Calculated properties

We ran HSE06 on r2SCAN geometries on an O atom (bonded to 1 In, 1 Ga and 1 Zn; 3.36 Å from the defect) at interstitial H (charge -1; as a hydroxyl; nearest metals Zn at 2.7 Å, In at 2.8 Å, Ga at 2.8 Å, In at 3.0 Å and Zn at 3.1 Å) in low-density amorphous InGaZnO4 (5.24 g/cm³) (remark: such values missed their lab check; a learned potential made the glass; metals trap two of the electrons, and in HSE06 such forms are almost never as stable as charge +1; includes a lasting rearrangement of the glass) and found that its ¹⁷O quadrupolar coupling constant C_Q is 5.81 MHz.
When the polar Pca2₁ phase of Hf0.75Zr0.25O2 with 3.12 cat.% Sr and compensating vacancies on 1.56% of O sites (stress-free, one quasi-random Hf23Zr8SrO63 cell) is calculated with DFT (PBEsol), the average clamped static dielectric constant is 23.3, the ε11^S (static, a = long axis) is 20.8, the clamped static relative permittivity along b is 25.0 and the static dielectric constant along the polar c axis at fixed strain is 24.2.
We ran a collision-limit estimate on CCSD(T)//PBE0-D3(BJ) on the gas-phase reaction ZnH(SiMe3) → ZnH + SiMe3 (remark: not checked against measurements) and found that its log10 of the upper limit to the high-pressure-limit rate constant (s⁻¹) at 200 °C is -14.5, its log10 of the upper limit to the high-pressure-limit rate constant (s⁻¹) at 300 °C is -8.9 and its log10 of the upper limit to the high-pressure-limit rate constant (s⁻¹) at 400 °C is -4.9.
When Au_Se in free-standing monolayer 1T-PtSe2 is calculated with HSE06 hybrid DFT (remark: depends on the cell's size; a hybrid suits the metal reservoir poorly; not checked against measurements), the formation energy when neutral (from fcc Au and solid Se) is 2.17 eV.
We ran r2SCAN+rVV10 with HSE06 band edges on interstitial Cu in ZnTe in F-43m (remark: a lower state may be missing; the guest may have taken a host atom's site; spin-orbit coupling matters here, and is left out; less sure for a partly filled d or f shell) and found that its transition level ε(1+/1-) measured from the VBM is 1.81 eV and its transition level ε(1+/1-) measured down from the CBM is 0.52 eV.
We ran r2SCAN on rescaled PBEsol geometries on a free-standing 0.86 nm diameter [100] nanowire of Pt in Fm-3m (15 atoms per repeat, 300 K, current along the wire) (remark: not checked against measurements) and found that its Sharvin conductance is 4.63 G₀, its ballistic electrical conductance divided by cross-section area is 0.615 ×10¹⁵ S/m², its area-normalized ballistic conductance relative to bulk is 0.298, its conductivity relative to bulk at the same constant relaxation time is 0.126 and its ratio of majority-spin to total ballistic conductance is 51 %.
When the reaction [C4H7O2]* + MoO2Cl2 → Cl* + [C4H7O2]MoO2Cl at a full inhibitor layer of butanoic acid (bound by nPrCOOH + OH* → C4H7O2* + H2O; 3.4 per nm²) on amorphous SiO2 with 4.1 OH per 100 Å² of surface (1.45 nm² cell) is calculated with HSE06-D3(BJ)//r2SCAN+rVV10 (remark: not checked against measurements; one patch of a glass that a learned potential made; the slab has a lower form), the transition-state energy relative to the separated reactants is 1.09 eV, the transition-state energy relative to the adsorbed state is 1.95 eV, the energy of the adsorbed products relative to the separated reactants is -0.59 eV and the E(separated products) − E(separated reactants) is 0.53 eV.
When an In atom (with a share of the trapped electrons; neighbours O at 2.08, 2.23, 2.24 and 2.28 Å; nearest metal In at 2.78 Å; 2.01 Å from the defect) at an O vacancy holding one H (charge -1; as H on metal; the missing O was bonded to 3 In and 1 Zn; nearest metals In at 2.0 Å, In at 2.1 Å, Zn at 2.3 Å, In at 2.5 Å and Zn at 3.3 Å) in amorphous indium gallium zinc oxide with an atomic ratio of In:Ga:Zn = 2:1:1 is calculated with LAK ΔSCF on r2SCAN geometries (remark: not checked against measurements; a learned potential made the glass; it may ionize in a larger cell; metals trap two of the electrons, and in HSE06 such forms are almost never as stable as charge +1; includes a lasting rearrangement of the glass; without the cell's charged background, about 0.2 eV higher per unit of positive charge), the ΔBE(In 3d) relative to the In mean in the defect-free film is -0.43 eV.
When interstitial silicon diffusion in ZB GaAs (path: the lowest for long-range travel, charge +2) is calculated with HSE06 hybrid DFT, the diffusion energy barrier is 1.07 eV.
When Y/Nb co-substituted Pca2₁ ZrO2 (Y on 6.25% of cation sites, Nb on 6.25% of cation sites) ((001) film at +2% biaxial strain, one quasi-random Zr28Y2Nb2O64 cell, single domain, axis 1 the long one and 3 along the polarization as counted from fluorite) is calculated with DFT (PBEsol) (remark: not checked against measurements), the effective piezoelectric coefficient d33,f of a clamped film along the film normal is -7.23 pm/V.
When the reaction Si2H6(g) → SiH3* + SiH3* (dissociative adsorption; SiH3 goes to the Si atom and SiH3 to the Ge atom) at the two atoms of one dimer (bare Si and bare Ge) on strained Si0.5Ge0.5(001)-(2×1):H, lattice-matched in plane to Si (−2.0%), with the reaction site excluded from the H coverage (2.36 nm² cell) is calculated with r2SCAN+rVV10 (remark: this method missed its lab check on barriers; one random arrangement of the alloy), the forward reaction barrier from the adsorbed state is 0.70 eV, the transition-state energy relative to the separated reactants is 0.15 eV, the activation energy of the reverse reaction is 2.52 eV and the energetic span of the reaction path (largest rise from any state to a later one) is 0.70 eV.
We ran DD-RSH-CAM on interstitial C in 3R-MoS2 in R3m and found that its C–S nearest-neighbour bond length for charge 0 is 1.63 angstrom.
When gaseous BMe2(NH3)⁻ (singlet, in loosely held pieces, anion of: amminedimethylboron) is calculated with ωB97X-D3(BJ) (remark: the ion is at best metastable), the minimum internuclear distance r_min(B–C) is 1.607 angstrom and the B-N internuclear distance is 3.591 angstrom.
When the aqueous cleavage of the Si-H bond of Si(OSiH3)3-H (a cluster model of silicon's native oxide) by water (helped by F⁻) (3 further explicit waters, etchant at 1 mol/L, associative path) is calculated with LC-ωPBE-D3(BJ)/SMD//B3LYP-D4 (remark: this method missed its lab check), the Gibbs free energy of activation ΔG‡ at 25 °C for the greatest climb from the reactants or any previously reached minimum is 98.7 kJ mol⁻¹ and the log₁₀(k_TST/s⁻¹) per bond (25 °C, [etchant] = 1 M) is -4.5.
When an Al atom (bonded to 4 O at 1.70 to 1.80 Å; 2.3 Å from the defect's centre; at the interface) at interstitial H (charge +1; 1.5 Å into the amorphous SiO2 from the interface) in a stack of amorphous Al2O3 on an amorphous SiO2 substrate is calculated with PBEsol ΔSCF on HSE06 geometries (remark: atoms' shifts narrowly missed their lab check; one small model of the interface; includes a wider rearrangement of the stack; the frozen core made Al's shifts 12% off in test molecules; not converged with the cell's size), the Al 2p CLS vs. mean BE inside defect-free a-Al2O3 is 0.59 eV and the initial-state contribution to the Al 2p core-level shift relative to the mean line position inside defect-free amorphous Al2O3 is 0.32 eV.
We ran a mean-field microkinetic model on rev-vdW-DF2 (worse than guessing on published processes) on thermal ALD of Mo on Mo(110) from MoO2Cl2, then N2H4 (doses: 10 Pa for 2 s then 100 Pa for 10 s, with 5 s purges) (remark: this model missed its lab check; saturation is unsure, as dense layers rebuild the surface; no growth of Mo, with solid MoN favoured; that may be false, as this functional puts deposition too far uphill) and found that its net Mo GPC at 200 °C is 0.00 atoms/nm², its net Mo GPC at 300 °C is 0.00 atoms/nm² and its net Mo GPC at 400 °C is 0.00 atoms/nm².
We ran ωB97X-D3(BJ) on gaseous ZnEt(SH)⁺ (doublet, cation of: ethyl(sulfanyl)zinc) and found that its r(Zn-C) (center to ligand) is 2.151 angstrom, its Zn-S internuclear distance is 2.137 angstrom and its C–Zn–S interatomic angle is 177 °.
When gaseous OsI3⁻ (quintet, anion of: osmium triiodide) is calculated with ωB97X-D3(BJ), the Os Hirshfeld charge is -0.01 e, the q_Hirshfeld per I atom is -0.33 e, the Hirshfeld ρs(Os) is 3.10 and the Hirshfeld spin on each I is 0.30.
When gaseous GaMe2(NC4H8) (name: dimethyl(pyrrolidino)gallium) is calculated with B2GP-PLYP-D3(BJ)//ωB97X-D3(BJ) (remark: not checked against measurements; the ion is at best metastable), the adiabatic electron affinity is -0.20 eV and the E(neutral) − E(anion) at the anion's equilibrium geometry is 0.62 eV.
When CH2NH* → CH2* + NH* on the Sc/Si-terminated ScSi(010) surface (lattice parameters c < a < b) is calculated with rev-vdW-DF2 (remark: the program warned about an electronic state), the C-N separation at the saddle point for the dissociating bond is 2.09 angstrom, the rigid-slab imaginary frequency at the first-order saddle point, given as a positive number is 643 cm⁻¹, the net charge on the adsorbate at the saddle point (Bader partitioning) is -1.85 e and the ΔZPE‡ (forward) is -0.09 eV.
When the I2 stacking fault on (0001) in a random wurtzite Al0.5In0.5N alloy (without segregation) is calculated with r2SCAN meta-GGA (remark: this method missed its lab check; one plane may not have kept its fault), the stacking-fault energy γSF is 90.9 mJ/m².
When the polar Pca2₁ phase of ZrO2 with 3.12 cat.% Sr and compensating vacancies on 1.56% of O sites (clamped to the polar phase's (111) plane at -1% biaxial strain, in its own lowest orientation, one quasi-random Zr31SrO63 cell) is calculated with DFT (PBEsol) (remark: not checked against measurements), the calculated band gap (counting any defect levels) is 3.52 eV.
When the aqueous cleavage of the Si-H bond of Si(SiH3)3-H (a cluster model of silicon) by two HF (3 further explicit waters, etchant at 1 mol/L, its parts already together, direct path with no adduct) is calculated with LC-ωPBE-D3(BJ)/SMD//B3LYP-D4 (remark: this method missed its lab check), the Gibbs free energy of activation ΔG‡ at 25 °C for the greatest climb from the reactants or any previously reached minimum is 105.2 kJ mol⁻¹ and the log10(k_Eyring/s⁻¹) per bond at 25 °C with 1 mol/L pre-associated etchant is -5.6.
We ran r2SCAN meta-GGA on an In atom (with a share of the trapped electrons; neighbours O at 2.10, 2.12, 2.13, 2.28 and 2.44 Å; nearest metal In at 3.20 Å; 2.17 Å from the defect) at an O vacancy (charge 0; the missing O was bonded to 2 In and 2 Zn; nearest metals In at 1.8 Å, In at 2.2 Å, Zn at 2.4 Å, Zn at 3.0 Å and Zn at 3.4 Å) in amorphous indium gallium zinc oxide with an atomic ratio of In:Ga:Zn = 1:1:4 (remark: not checked against measurements; a learned potential made the glass; it may ionize in a larger cell; with the core hole its sign may differ) and found that its In 1s binding energy shift without final-state effects, relative to the In average in the defect-free film is 0.21 eV and its In 1s BE shift (initial state only, same atom, defective minus pristine) is 0.59 eV.